Simulation summary

Within r²SCAN+rVV10, the short-circuited CoSi$_2$(111)/wz-Al$_{0.86}$B$_{0.14}$N(0001)/CoSi$_2$(111) heterostructure with each electrode terminated by its Si plane (8 cation planes thick, ordered alloy with zigzag chains of the rarer cation, fluorite-type CoSi2 strained to fit the film, abrupt single-domain model, at the interface that the polarization points away from) (remark: not checked against measurements; the electrode is strained by up to 7.1%; an electrode reconstructed) is found to have an area-normalised count of contacts from film nitrogen to electrode silicon of 9.0 per nm², a shortest contact distance between film N and electrode Si atoms of 1.83 Å, an avg. contact length, film N to electrode Si of 1.85 Å, an area-normalised count of contacts from film nitrogen to electrode cobalt of 3.6 per nm², a shortest contact distance between film N and electrode Co atoms of 2.15 Å and an avg. contact length, film N to electrode Co of 2.23 Å.